Calculated properties

Within rVV10, neutral Se on the S site in TaPtSSe3 (space group P3m1) (supercell size: 24 atoms) is found to have a density of electronic states g(E) within roughly 0.4 eV on either side of the Fermi level of 0.401 states/eV per atom.
Within r²SCAN, a Ge-on-Si substitution in Nb5Cu4Si4 (space group I4/m) (substitution level 1/12) is found to have a density of electronic states g(E) within roughly 0.4 eV on either side of the Fermi level of 0.316 states/eV per atom.